Crystal	Symmetry	Theory	Result
La$_2$TiPd$_3$Sn$_4$	P$\bar{4}$m2, no. 115	r2SCAN	magnitude of e²qQ/h at the Ti site 5.41 MHz; Ti NQR frequency ν$_{NQR}$ (highest line) 1.16 MHz
NaMnNpBr$_6$	P$\bar{3}$1c, no. 163	r2SCAN+U	magnitude of e²qQ/h at the Mn site 0.136 MHz; Mn NQR frequency ν$_{NQR}$ (highest line) 0.041 MHz; EFG tensor eigenvalue V$_{zz}$ for Br -12.5 ×10²¹ V/m²; Br quadrupolar asymmetry parameter η$_Q$ 0.50; magnitude of e²qQ/h at the Br site 93.5 MHz; Br NQR frequency ν$_{NQR}$ (highest line) 48.6 MHz
Ca$_2$LaIr$_9$	R$\bar{3}$m, no. 166	r2SCAN	magnitude of e²qQ/h at the La site 63.2 MHz; La NQR frequency ν$_{NQR}$ (highest line) 13.5 MHz
Rb$_3$Sc$_3$HfS$_8$	R$\bar{3}$m, no. 166	r2SCAN+rVV10	magnitude of e²qQ/h at the Sc site 2.91 MHz; Sc NQR frequency ν$_{NQR}$ (highest line) 0.598 MHz; EFG tensor eigenvalue V$_{zz}$ for Hf 2.59 ×10²¹ V/m²; Hf quadrupolar asymmetry parameter η$_Q$ 0.00; magnitude of e²qQ/h at the Hf site 211 MHz; Hf NQR frequency ν$_{NQR}$ (highest line) 45.3 MHz